Computed values

Task: estimate the PBEsol result for Pd5PbSn in R3m.
Answer: average DOS within approximately ±0.2 eV of the Fermi level 0.560 states/eV per atom

Task: estimate the PBE result for LiCu$_{2}$Al$_{2}$ in P4/nmm, no. 129 (remark: doubtful).
Answer: average DOS within approximately ±0.2 eV of the Fermi level 0.404 states/eV per atom

Q: What does r2SCAN give for MnVS$_{4}$ in Cmmm, no. 65 (remark: doubtful)?
A: The average DOS within approximately ±0.2 eV of the Fermi level is 0.448 states/eV per atom, the spin polarisation near the Fermi level is -45.93 % and the largest single-site spin moment (m$_{max}$) is 2.382 μB.

Q: What does PBEsol give for Ti2TaNbN4 in R3m (+1.6% biaxial strain in the (0001) plane, other dimensions held)?
A: The average DOS within approximately ±0.2 eV of the Fermi level is 0.448 states/eV per atom, the E$_{strain}$ is 10.37 meV per atom and the mean in-plane stress σ$_{∥}$ (positive = tensile) is 10.35 GPa.

Q: What does PBE give for a 2D form of Ga$_{2}$SeTe$_{2}$?
A: The average DOS within approximately ±0.2 eV of the Fermi level is 0.401 states/eV per atom.

Task: estimate the RPBE result for ordered Hf$_{0.25}$Ti$_{0.75}$Si$_{0.5}$Ge$_{0.5}$ in Pm, no. 6 ((001) in-plane biaxial strain of -2.25%).
Answer: average DOS within approximately ±0.2 eV of the Fermi level 0.339 states/eV per atom

Q: What does PBE give for NbTiSiGe in Pmmm, no. 47 (at 2.5 gigapascals)?
A: The average DOS within approximately ±0.2 eV of the Fermi level is 0.601 states/eV per atom and the Fermi velocity averaged over the Fermi surface is 4.631 10⁵ m/s.

Q: What does PBE give for GaHfAs$_{2}$F in P-6m2, no. 187?
A: The average DOS within approximately ±0.2 eV of the Fermi level is 0.124 states/eV per atom.

Task: estimate the PBE result for Mg$_{7}$Ti in P-6m2, no. 187 ((0001) in-plane biaxial strain of +0.75%).
Answer: average DOS within approximately ±0.2 eV of the Fermi level 0.650 states/eV per atom, spin polarisation near the Fermi level 7.79 %, largest single-site spin moment (m$_{max}$) 1.013 μB, E$_{strain}$ 0.648 meV per atom and mean in-plane stress σ$_{∥}$ (positive = tensile) 0.714 GPa

Q: What does PW91 give for Fe4N in Pm-3m?
A: The average DOS within approximately ±0.2 eV of the Fermi level is 1.033 states/eV per atom, the spin polarisation near the Fermi level is -14.03 % and the largest single-site spin moment (m$_{max}$) is 2.899 μB.
In experiments on Fe4N (Pm-3m), the ordered moment is 2 μB (for Fe, face-centre site next to N, approximate).

Task: estimate the PBEsol result for Mn$_{3}$FeNi$_{4}$ in P4/mmm, no. 123 ((001) in-plane biaxial strain of -1%).
Answer: average DOS within approximately ±0.2 eV of the Fermi level 0.825 states/eV per atom, spin polarisation near the Fermi level -35.40 %, largest single-site spin moment (m$_{max}$) 3.381 μB, E$_{strain}$ 0.490 meV per atom and mean in-plane stress σ$_{∥}$ (positive = tensile) -0.523 GPa

Task: estimate the RPBE result for ZrWC in P3m1, no. 156 ((11-20) in-plane biaxial strain of -2.25%).
Answer: average DOS within approximately ±0.2 eV of the Fermi level 0.550 states/eV per atom and Fermi velocity averaged over the Fermi surface 2.315 10⁵ m/s

Q: What does r2SCAN give for Cu$_{2}$PbTiO$_{4}$ in I-4m2, no. 119 (remark: doubtful)?
A: The average DOS within approximately ±0.2 eV of the Fermi level is 0.324 states/eV per atom.

Task: estimate the LDA result for VO$_{2}$F in P4/mmm, no. 123.
Answer: average DOS within approximately ±0.2 eV of the Fermi level 0.293 states/eV per atom and Fermi velocity averaged over the Fermi surface 3.045 10⁵ m/s

Q: What does r2SCAN give for ordered Zr$_{0.5}$Hf$_{0.5}$N in P4/mmm, no. 123?
A: The average DOS within approximately ±0.2 eV of the Fermi level is 0.299 states/eV per atom, the Fermi velocity averaged over the Fermi surface is 10.54 10⁵ m/s, the arithmetic mean of the Voigt and Reuss shear moduli is 163.7 GPa, the VRH Young's modulus is 409.4 GPa, the second-order elastic constant C$_{11}$ is 487.9 GPa and the second-order elastic constant C$_{12}$ is 222.6 GPa.

Task: estimate the PBE result for ZrV in Cmmm (remark: not the ground state).
Answer: average DOS within approximately ±0.2 eV of the Fermi level 1.722 states/eV per atom, Fermi velocity averaged over the Fermi surface 3.345 10⁵ m/s, spin polarisation near the Fermi level -9.84 % and largest single-site spin moment (m$_{max}$) 0.808 μB

Q: What does r2SCAN give for FeCoNi in P3m1, no. 156?
A: The average DOS within approximately ±0.2 eV of the Fermi level is 0.974 states/eV per atom, the Fermi velocity averaged over the Fermi surface is 2.977 10⁵ m/s, the spin polarisation near the Fermi level is -72.82 % and the largest single-site spin moment (m$_{max}$) is 2.756 μB.

Task: estimate the PBE result for ordered Ta$_{0.75}$Nb$_{0.25}$C in Cmmm, no. 65.
Answer: average DOS within approximately ±0.2 eV of the Fermi level 0.340 states/eV per atom

Task: estimate the rev-vdW-DF2 result for Ta2VC3 in Immm (+1.5% biaxial strain in the (100) plane, other dimensions held).
Answer: average DOS within approximately ±0.2 eV of the Fermi level 0.429 states/eV per atom

Q: What does PBEsol give for SrAl$_{4}$ in I4/mmm, no. 139 (+3% biaxial strain parallel to (110), zero out-of-plane strain)?
A: The average DOS within approximately ±0.2 eV of the Fermi level is 0.283 states/eV per atom, the E$_{strain}$ is 16.38 meV per atom and the mean in-plane stress σ$_{∥}$ (positive = tensile) is 3.795 GPa.

Q: What does rSCAN give for ScAlAs$_{2}$ in R-3m, no. 166?
A: The average DOS within approximately ±0.2 eV of the Fermi level is 0.118 states/eV per atom.

Task: estimate the PBEsol result for HfZrIr$_{6}$B in P4mm, no. 99.
Answer: average DOS within approximately ±0.2 eV of the Fermi level 0.395 states/eV per atom

Task: estimate the PBEsol result for FeCoB$_{2}$ in I-4m2, no. 119.
Answer: average DOS within approximately ±0.2 eV of the Fermi level 0.542 states/eV per atom, spin polarisation near the Fermi level -47.17 % and largest single-site spin moment (m$_{max}$) 1.591 μB

Task: estimate the PBE result for InGaNSb in R3m (-1% biaxial strain in the (0001) plane).
Answer: average DOS within approximately ±0.2 eV of the Fermi level 0.224 states/eV per atom and mean in-plane stress σ$_{∥}$ (positive = tensile) -1.274 GPa

Q: What does PBE give for ordered Sn$_{0.5}$Ge$_{0.5}$ in F222, no. 22?
A: The average DOS within approximately ±0.2 eV of the Fermi level is 0.477 states/eV per atom.

Q: What does SCAN give for CoPt in Pm-3m, no. 221?
A: The average DOS within approximately ±0.2 eV of the Fermi level is 0.668 states/eV per atom, the spin polarisation near the Fermi level is -74.83 % and the largest single-site spin moment (m$_{max}$) is 2.194 μB.
When CoPt (CuAuI type, P4/mmm) is measured, the ordered moment is 1.6 μB (for Co, ordered).

Q: What does r2SCAN give for IrPtSi$_{2}$ in Pmm2, no. 25?
A: The average DOS within approximately ±0.2 eV of the Fermi level is 0.332 states/eV per atom and the Fermi velocity averaged over the Fermi surface is 5.626 10⁵ m/s.

Q: What does optB86b-vdW give for Ti5C2N3 in I4/mmm?
A: The average DOS within approximately ±0.2 eV of the Fermi level is 0.340 states/eV per atom.

Q: What does PBEsol give for TiWSn$_{6}$ in C2/m, no. 12?
A: The average DOS within approximately ±0.2 eV of the Fermi level is 0.821 states/eV per atom, the spin polarisation near the Fermi level is 3.75 % and the largest single-site spin moment (m$_{max}$) is 0.237 μB.

Q: What does PBE give for a 2D form of ReSSe?
A: The average DOS within approximately ±0.2 eV of the Fermi level is 0.788 states/eV per atom and the average in-plane Young's modulus Y$_{2D}$ is 76.64 N/m.

Task: estimate the r2SCAN+rVV10 result for InB$_{3}$N$_{3}$Sb in Pmm2, no. 25 (at 2 gigapascals) (remark: doubtful).
Answer: average DOS within approximately ±0.2 eV of the Fermi level 0.165 states/eV per atom

Task: estimate the PBEsol result for CuZn2GaSe4 in R3m (+2% biaxial strain in the (0001) plane, other dimensions held).
Answer: average DOS within approximately ±0.2 eV of the Fermi level 0.232 states/eV per atom, E$_{strain}$ 7.982 meV per atom and mean in-plane stress σ$_{∥}$ (positive = tensile) 2.780 GPa